Calculated properties

DFT-PBEsol run on CdZn2S3 [I-4m2, No. 119], under biaxial strain of +3% in the (001) plane finished: wavenumber of the lowest-lying optical phonon at the Brillouin zone centre (negative if imaginary) = 64.00 cm^-1, average κ_L at 300 K = 12.40 W/m·K, κ_lat ⊥ c at 300 K = 13.60 W/m·K, average κ_L at 300 K (isotopically pure) = 13.17 W/m·K
N12 run on Cd3Hg2S4Te [Imm2, No. 44], under an applied pressure of 1 GPa finished: wavenumber of the lowest-lying optical phonon at the Brillouin zone centre (negative if imaginary) = 25.41 cm^-1
MACE-MPA-0 (machine-learned potential) run on HfZr2Ru3 [P4/mmm, No. 123], -1.5% uniaxial deformation along [001] finished: wavenumber of the lowest-lying optical phonon at the Brillouin zone centre (negative if imaginary) = 73.03 cm^-1
DFT-PBEsol run on lithium platinate (Li2PtO3) [C2/m, No. 12], under an applied pressure of 5 GPa finished: wavenumber of the lowest-lying optical phonon at the Brillouin zone centre (negative if imaginary) = 155.3 cm^-1, ⟨ε_∞⟩ = 5.485, direction-averaged n(0) = 2.342
rVV10 run on LaBrI2 [Cmcm, No. 63], under biaxial strain of +3% in the (010) plane finished: wavenumber of the lowest-lying optical phonon at the Brillouin zone centre (negative if imaginary) = 46.25 cm^-1
DFT-HSE06 run on Sr2BiF2 [I4/mmm, No. 139] finished: wavenumber of the lowest-lying optical phonon at the Brillouin zone centre (negative if imaginary) = 68.18 cm^-1
PET-OMat-S (machine-learned potential) run on rock-salt InAs [Fm-3m], -1% biaxial strain in the (001) plane finished: wavenumber of the lowest-lying optical phonon at the Brillouin zone centre (negative if imaginary) = 78.36 cm^-1
PET-OMat-S (machine-learned potential) run on CuIn5S4Se4 [P-42m, No. 111] finished: wavenumber of the lowest-lying optical phonon at the Brillouin zone centre (negative if imaginary) = 42.67 cm^-1, average κ_L at 300 K = 3.098 W/m·K, κ_lat ⊥ c at 300 K = 3.266 W/m·K, κ_L along the c axis at 300 K = 2.762 W/m·K, average κ_L at 300 K (isotopically pure) = 3.117 W/m·K
DFT-PBEsol run on V2Ni [Fmmm] finished: wavenumber of the lowest-lying optical phonon at the Brillouin zone centre (negative if imaginary) = 141.8 cm^-1
DFT-PBEsol run on CaTaNO2 [P4mm, No. 99] finished: wavenumber of the lowest-lying optical phonon at the Brillouin zone centre (negative if imaginary) = 119.5 cm^-1, ⟨ε_∞⟩ = 5.516, direction-averaged n(0) = 2.349
DFT-HSE06 run on MgPt2In [I4/mmm, No. 139] finished: wavenumber of the lowest-lying optical phonon at the Brillouin zone centre (negative if imaginary) = 78.07 cm^-1
DFT-PBEsol run on TaVGe [Imma] finished: wavenumber of the lowest-lying optical phonon at the Brillouin zone centre (negative if imaginary) = 98.53 cm^-1